DFT results

Y$_{2}$S$_{3}$ (No. 70), same cell size and shape as Sc$_{2}$S$_{3}$; mBEEF; calculated band gap E$_{g}$: 1.69 eV [measured: unstrained Y2S3 (monoclinic, P21/m): band gap 2.58 eV]
ZnInGaSnN$_{4}$ (No. 39), Cm ordering, 100% unlike pairs; DFT-r2SCAN; direction-averaged hole mass m$_{h}$ (harmonic mean): 0.196 m0; relative energy vs. Pm ordering: -42.43 meV/atom
ZnCuAl$_{4}$O$_{8}$ (No. 216), at p = 8 GPa; SCAN; calculated band gap E$_{g}$: 0.00 eV
Zr$_{3}$NiGe$_{2}$Si$_{2}$ (No. 25), at p = 10 GPa; BEEF-vdW; density of states within about 0.2 eV of the Fermi energy: 0.391 states/eV per atom
orthorhombic MoF$_{6}$; DFT-PBEsol; calculated smallest valence-to-conduction band gap at the same k-point: 3.798 eV
HfRh2Al5 (Cm); PET-OMAD-S (machine-learned potential); bulk modulus: 123 GPa
β-Sn; AM05; density of states within about 0.2 eV of the Fermi energy: 0.483 states/eV per atom; mean carrier speed at the Fermi energy: 12.59 10⁵ m/s
Ta$_{2}$CoSi$_{2}$ (No. 127); DFT-PBEsol; average volume per atom: 14.0 Å³/atom
C$_{14}$H$_{14}$Cl$_{2}$N$_{2}$O$_{4}$Pt (No. 15); HSE06+D3; calculated band gap E$_{g}$: 3.32 eV
Ir2Co7Ni (P3m1), at 20 GPa; r²SCAN-L; magnetic moment per atom: 1.25 μ_B/atom
monoclinic Na₂CaHfTe₄ (#10), +2% (010) biaxial strain, out-of-plane dimension fixed; DFT-HSE06; calculated band gap E$_{g}$: 0.90 eV
CaTaNO₂ (I4/mcm); DFT (LDA); m$_{e}$*: 0.33 m0